{"compound": "Cs₂IrI₂Br₄", "space_group": "I4/mmm", "method": "r²SCAN+rVV10", "modulus of the Ir atomic spin moment with SO coupling [μ_B]": 0.25, "total spin magnetic moment with spin-orbit coupling [μB per formula unit]": 0.62}
{"compound": "C₂H₈Cl₂MnN₄O₂", "space_group": "Iba2", "method": "r²SCAN+rVV10", "1D u_rms(Mn) at 298 K [Å]": 0.131, "1D u_rms(C) at 298 K [Å]": 0.137, "1D u_rms(O) at 298 K [Å]": 0.149, "1D u_rms(N) at 298 K [Å]": 0.177, "1D u_rms(H) at 298 K [Å]": 0.222, "1D u_rms(Cl) at 298 K [Å]": 0.141}
{"compound": "Ca₂BiO₂(AsO₄)", "space_group": "Cmc2₁", "system": "calcium-on-bismuth antisite (Ca_Bi), optimal growth conditions for forming the defect", "method": "r²SCAN with HSE06 band edges", "formation energy with the Fermi level at midgap [eV]": -0.09}
{"compound": "Ba2TmReO6", "space_group": "Fm-3m", "method": "r2SCAN", "Curie–Weiss temperature excluding 4f moments [K]": 160}
{"compound": "tantalum nickel selenide Ta₂NiSe₇", "space_group": "C2/m", "method": "HSE06+SOC", "S (undoped, 300 K) [μV K⁻¹]": -6, "S (undoped, 900 K) [μV K⁻¹]": -1}
{"compound": "intermetallic La₂Ir₂In₃", "space_group": "C2/m", "system": "recoil-free γ-ray resonance absorption by iridium-193", "method": "r2SCAN", "Ir quadrupole splitting [mm/s]": 2.97, "principal EFG component V_zz at the Ir site [×10²¹ V/m²]": 19.2, "asymmetry parameter of the electric field gradient at Ir": 0.01}
{"compound": "gold neptunium iodide AuNpI₆", "space_group": "C2/m", "method": "r²SCAN+rVV10", "principal EFG component V_zz at the Au site [×10²¹ V/m²]": 6.45, "asymmetry parameter of the electric field gradient at Au": 0.56, "magnitude of C_Q(Au) [MHz]": 85.3, "frequency of the uppermost Au NQR line [MHz]": 44.8}
{"compound": "cubic inverse perovskite Ca₃GeO", "system": "iron at the calcium position (Fe_Ca)", "method": "HSE06", "(0/-) charge transition level above the VBM [eV]": 0.29, "(0/-) charge transition level below the CBM [eV]": 0.19}
{"compound": "intermetallic NiIr", "space_group": "R-3m", "method": "r2SCAN", "magnitude of C_Q(Ir) [MHz]": 111, "frequency of the uppermost Ir NQR line [MHz]": 55.4}
{"compound": "Ti₃Ta on top of a-SiO₂", "method": "r2SCAN", "remark": "a learned potential made the glass; the effective work function missed its lab check", "unrelaxed work of adhesion [J/m^2]": 2.742}
{"compound": "Y3RhPt2In2Ge", "space_group": "Amm2", "method": "r2SCAN", "principal EFG component V_zz at the Pt site [×10²¹ V/m²]": 41.8, "asymmetry parameter of the electric field gradient at Pt": 0.07}
{"compound": "lead thulium copper selenide PbTmCuSe₃", "space_group": "Pnma", "method": "HSE06", "remark": "4f levels left out", "calculated E_gap with SO coupling [eV]": 1.57, "calculated lowest direct energy gap with spin–orbit effects [eV]": 1.86}
{"compound": "Fe₈₇B₁₃ glass", "method": "r2SCAN", "remark": "a learned potential made the glass", "elastic modulus [GPa]": 147.380}
{"compound": "intermetallic Pd₅Pt₄Ga₄", "space_group": "I4/m", "method": "r2SCAN", "principal EFG component V_zz at the Pt site [×10²¹ V/m²]": -2.42, "asymmetry parameter of the electric field gradient at Pt": 0.20}
{"compound": "calcium bismuth fluoride Ca₂BiF₂", "space_group": "I4/mmm", "method": "r2SCAN", "daylight transmission at 10 nm thickness [%]": 81}
{"compound": "RbNaIrCl6", "space_group": "P312", "method": "r²SCAN+rVV10", "principal EFG component V_zz at the Ir site [×10²¹ V/m²]": 36.8, "asymmetry parameter of the electric field gradient at Ir": 0.03, "magnitude of C_Q(Ir) [MHz]": 726, "frequency of the uppermost Ir NQR line [MHz]": 363}
{"compound": "ordered Hf₀.₅Zr₀.₅O₂", "space_group": "P2₁", "system": "zirconium vacancy (V_Zr), optimal growth conditions for forming the defect", "method": "r²SCAN with HSE06 band edges", "formation energy with the Fermi level at midgap [eV]": 2.03}
{"compound": "intermetallic Ca₂MgPd₂", "space_group": "Immm", "system": "neutral calcium vacancy (V_Ca), Ca-rich chemical potentials", "method": "r2SCAN", "remark": "ends as Mg on Ca's site beside a vacancy of Mg", "formation enthalpy [eV]": 1.85}
{"compound": "sodium yttrium manganese bromide NaYMnBr₆", "space_group": "P-31c", "method": "r²SCAN+SOC", "m_orb(Mn) for M ∥ c [μ_B]": 0.012, "μ_orb of Mn (spins ∥ [1 −1 0]) [μ_B]": 0.012}
{"compound": "cubic HfV₂O₇", "space_group": "Pa-3", "system": "silicon at the vanadium position (Si_V), optimal growth conditions for forming the defect", "method": "r²SCAN with HSE06 band edges", "remark": "further charges may be stable", "formation energy with the Fermi level at midgap [eV]": 1.49}
{"compound": "intermetallic Y₂MnIr₃", "space_group": "R-3m", "system": "recoil-free γ-ray resonance absorption by iridium-193", "method": "r2SCAN", "Ir quadrupole splitting [mm/s]": -3.83, "principal EFG component V_zz at the Ir site [×10²¹ V/m²]": -22.0, "asymmetry parameter of the electric field gradient at Ir": 0.90}
{"compound": "ordered In₀.₂₅Ga₀.₇₅N", "space_group": "P3m1", "system": "magnesium at the indium position (Mg_In), host decomposition products as atomic reservoirs", "method": "r²SCAN with HSE06 band edges", "remark": "further charges may be stable", "E_form at the VBM (q = 0) [eV]": 1.06}
{"compound": "intermetallic NiRh₂Ir₂", "space_group": "Immm", "system": "recoil-free γ-ray resonance absorption by iridium-193", "method": "r2SCAN", "Ir quadrupole splitting [mm/s]": -1.08, "principal EFG component V_zz at the Ir site [×10²¹ V/m²]": -6.73, "asymmetry parameter of the electric field gradient at Ir": 0.51}
{"compound": "intermetallic HfRuRhSn", "space_group": "I-4m2", "method": "r2SCAN", "average Bader charge of Hf [e]": 1.67, "average Bader charge of Ru [e]": -1.00, "average Bader charge of Rh [e]": -1.02, "average Bader charge of Sn [e]": 0.35}